DFT results

AgSbSe (C2/m, no. 12) (on the lattice of AgSbTe) was studied in DFT (r2SCAN), where its density of states within about 0.2 eV of the Fermi level equals 0.109 states/eV per atom.

Within DFT (r2SCAN), Al2S2Se (Imm2, no. 44) (remark: without LO-TO splitting) is found to have a top optical phonon of 447 cm⁻¹.

Within DFT (PBEsol), PdAu3 (Pmm2, no. 25) is found to have an electron-phonon coupling constant λ of 0.126 and an electrons' mean free path at 300 K of 35.16 nm.

Within DFT (r2SCAN), V6Al2C (Immm) is found to have a volume of 12.9 Å³ per atom.